We ran r2SCAN on an O atom (neighbours Ga at 1.88 Å (which has 3 O), Zn at 1.93 Å (4 O), In at 2.14 Å (6 O); 2.49 Å from the defect) at an O vacancy holding one H (charge -1; as H on metal; the missing O was bonded to 2 In and 2 Ga; nearest metals Ga at 1.6 Å, In at 2.1 Å, Ga at 2.2 Å, In at 2.8 Å and Zn at 3.4 Å) in amorphous indium gallium zinc oxide with an atomic ratio of In:Ga:Zn = 3:2:1 (remark: such values missed their lab check; a learned potential made the glass; it may ionize in a larger cell; metals trap two of the electrons, and in HSE06 such forms are almost never as stable as charge +1) and found that its NQCC C_Q for ¹⁷O is 4.14 MHz and its quadrupolar asymmetry parameter ηQ is 0.37.
We ran r2SCAN+rVV10 on the W(Sb) defect in BiSbTe₃ (P2/m) (alloy with ordered site occupancies) (remark: this charge state isn't settled) and found that its shortest W–Te bond length, q = +2 is 2.72 Å and its off-center displacement of W (charge state +2) is 0.10 Å.